Crystal, Case, Theory, Remark, Mean initial-state ΔEB(In 1s) for the 18 sites with In–O coordination number 5 (zero at the mean of all In sites) [eV], Mean initial-state ΔEB(In 1s) for the 4 sites with In–O coordination number 6 (zero at the mean of all In sites) [eV]
amorphous InGaZnO₄ with a low mass density of 4.75 g cm⁻³, "24 In atoms, pristine, quenched model 1", r²SCAN, not checked against measurements; a learned potential made the glass, -0.01, -0.10